Computed values

- orthorhombic SnZnMgO4 in Imma, orthorhombic, conduction-band electrons: r2SCAN + SOC 300 K Seebeck coefficient when doped to 1e+18 carriers per cubic centimeter -331 uV/K, 300 K Seebeck coefficient when doped to 1e+19 carriers per cubic centimeter -150 uV/K, 300 K Seebeck coefficient when doped to 1e+20 carriers per cubic centimeter -41 uV/K
- monoclinic ScNaGe2O6 in C2/c, monoclinic, holes: r2SCAN + SOC 300 K Seebeck coefficient when doped to 1e+18 carriers per cubic centimeter 705 uV/K, 300 K Seebeck coefficient when doped to 1e+19 carriers per cubic centimeter 507 uV/K, 300 K Seebeck coefficient when doped to 1e+20 carriers per cubic centimeter 314 uV/K, 300 K Seebeck coefficient when doped to 1e+21 carriers per cubic centimeter 145 uV/K
- monoclinic Rb3VO8C in Cm, monoclinic, holes: HSE06 + SOC (remark: The holes are so heavy that they may hop rather than move in bands, which the calculation assumes) 300 K Seebeck coefficient when doped to 1e+18 carriers per cubic centimeter 781 uV/K, 300 K Seebeck coefficient when doped to 1e+19 carriers per cubic centimeter 583 uV/K, 300 K Seebeck coefficient when doped to 1e+20 carriers per cubic centimeter 384 uV/K, 300 K Seebeck coefficient when doped to 1e+21 carriers per cubic centimeter 179 uV/K
- monoclinic SnRhS in P21/c, monoclinic, conduction-band electrons: r2SCAN + SOC (remark: The undoped crystal's own electrons and holes change the coefficient by 10 μV/K or more up to 10¹⁹ per cm³ at 300 K, up to 10²⁰ at 600 K and up to 10²¹ at 900 K, and the second set's often at heavier doping and lower temperature too. Those values, of which some even have their sign reversed, hang on the gap, and on giving electrons and holes the same relaxation time. r2SCAN usually makes a gap too narrow. HSE06 gives these bands a gap of 0.53 eV) 300 K Seebeck coefficient when doped to 1e+18 carriers per cubic centimeter -110 uV/K, 300 K Seebeck coefficient when doped to 1e+19 carriers per cubic centimeter -430 uV/K, 300 K Seebeck coefficient when doped to 1e+20 carriers per cubic centimeter -249 uV/K, 300 K Seebeck coefficient when doped to 1e+21 carriers per cubic centimeter -99 uV/K
- ruarsite (RuAsS) in P21/c, monoclinic, holes: HSE06 + SOC 300 K Seebeck coefficient when doped to 1e+18 carriers per cubic centimeter 586 uV/K, 300 K Seebeck coefficient when doped to 1e+19 carriers per cubic centimeter 391 uV/K, 300 K Seebeck coefficient when doped to 1e+20 carriers per cubic centimeter 217 uV/K, 300 K Seebeck coefficient when doped to 1e+21 carriers per cubic centimeter 91 uV/K
- hexagonal MoW3Se8 in P-6m2, hexagonal, conduction-band electrons: r2SCAN + SOC (remark: The undoped crystal's own electrons and holes change the coefficient by 10 μV/K or more up to 10¹⁸ per cm³ at 900 K, and the second set's often at heavier doping and lower temperature too. Those values hang on the gap, and on giving electrons and holes the same relaxation time. r2SCAN usually makes a gap too narrow. HSE06 gives these bands a gap of 1.31 eV) 300 K Seebeck coefficient when doped to 1e+18 carriers per cubic centimeter -583 uV/K, 300 K Seebeck coefficient when doped to 1e+19 carriers per cubic centimeter -387 uV/K, 300 K Seebeck coefficient when doped to 1e+20 carriers per cubic centimeter -201 uV/K, 300 K Seebeck coefficient when doped to 1e+21 carriers per cubic centimeter -54 uV/K
- olivine lithium magnesium phosphate, conduction-band electrons: r2SCAN + SOC 300 K Seebeck coefficient when doped to 1e+18 carriers per cubic centimeter -408 uV/K, 300 K Seebeck coefficient when doped to 1e+19 carriers per cubic centimeter -217 uV/K, 300 K Seebeck coefficient when doped to 1e+20 carriers per cubic centimeter -70 uV/K
- monoclinic Mo2ScO7F in P2/c, monoclinic, conduction-band electrons: r2SCAN + SOC 300 K Seebeck coefficient when doped to 1e+18 carriers per cubic centimeter -608 uV/K, 300 K Seebeck coefficient when doped to 1e+19 carriers per cubic centimeter -410 uV/K, 300 K Seebeck coefficient when doped to 1e+20 carriers per cubic centimeter -213 uV/K, 300 K Seebeck coefficient when doped to 1e+21 carriers per cubic centimeter -43 uV/K